First-principles data

Crystal, Space group, Case, Theory, Remark, Result
4H-silicon carbide, -, pair made of a substitutional boron impurity at the silicon site and the oxygen interstitial, r2SCAN, B_Si–O_i(+1) can rearrange into a lower defect; B_Si–O_i can rearrange into a lower defect, transition level ε(+/0) measured from the VBM 0.28 eV
PbTiO3, C2/c, "Ti vacancy, site 4e at 0 0.7 0.25", HSE06, -, transition level ε(0/−) measured from the VBM 1.31 eV; transition level ε(0/−) measured down from the CBM 2.54 eV; transition level ε(−/4−) measured from the VBM 1.54 eV; transition level ε(−/4−) measured down from the CBM 2.31 eV